Calculated properties

formula, case, method, remark, average bond length of surface peroxide O bonded to 2 cations [angstrom], mean Bader charge of O in surface peroxide (O–O) units bound to 2 cations [e]
"β-Ga2O3 film (C2/m phase, (010) orientation, free-standing, 10 cation layers)", "indexed to lattice parameters 12.2, 3.0 and 5.8 Å, peroxo groups on both faces, from 3 added O per 69 Å² cell on each", r²SCAN+rVV10, not checked against measurements, 2.01, -0.70